Calculated properties

| Crystal | Symmetry | System | Method | Average binding energy of the Li atoms [eV per atom] | Mean deinsertion voltage from the starting composition to the Li-free host [V] | Volume expansion on Li insertion, relative to the empty host [%] | Energy above the convex hull of competing phases for the host emptied of all lithium [meV atom⁻¹] | Mean Li extraction potential from full to zero Li content [V] |
|---|---|---|---|---|---|---|---|---|
| VNiLiF7 | C222_1 | element: Li | r²SCAN+U | 4.90 | 4.90 | 2.1 | 32 | 4.90 |
| FeLiSi2O6 pyroxene | C2/c | element: Li | r²SCAN+U | 5.18 | 5.18 | 5.1 | 153 | 5.18 |